[MACE-MPA-0 (machine-learned potential)] YSc2Al3N6 [#8]: ω_max(Γ) of the simulation cell = 698.2 cm^-1
[PET-MAD-S 1.6+D3(BJ) (machine-learned potential)] Ca2ScVO6 [#87]: ω_max(Γ) of the simulation cell = 834.3 cm^-1
[PBEsol+D3(BJ)] CaI2 [#164]: ω_max(Γ) of the simulation cell = 233.4 cm^-1
[GGA-PBE] ordered In0.75Ga0.25Sb [#215] (remark: doubtful): ω_max(Γ) of the simulation cell = 163.6 cm^-1
[r²SCAN] MgCdCaO3 [#12]: ω_max(Γ) of the simulation cell = 554.0 cm^-1
[GGA-PBEsol] ordered ZnSe0.75S0.25 [#215]: ω_max(Γ) of the simulation cell = 286.7 cm^-1, energy relative to the composition-weighted average of ZnSe and ZnS in their F-43m forms = 7.270 meV atom⁻¹
[DFT-LDA] Sb2S2Te [C2/m]: ω_max(Γ) of the simulation cell = 253.7 cm^-1
[GGA-PBE] cubic SrZrO3: ω_max(Γ) of the simulation cell = 823.1 cm^-1